DFT results

| formula | case | method | remark | BE(Mo 3d5/2) relative to the Fermi edge with single-line experimental calibration [eV] | binding energy offset of the molybdenum 3d5/2 photoemission peak from the substrate's own peak [eV] |
|---|---|---|---|---|---|
| bare Mo(110) slab | surface Mo atom (bonded to 10 Mo, and to S of the adsorbate; 0.1 Å above the adsorbate-free surface's top heavy atom; one of 2 alike) beside intact adsorbed HexSH, adsorbate coverage of 0.89 per nm² | PBEsol ΔSCF on r2SCAN+rVV10 geometries | its lab check passed, but had no case like this; at best metastable, as a reacted form is lower | 227.70 | -0.19 |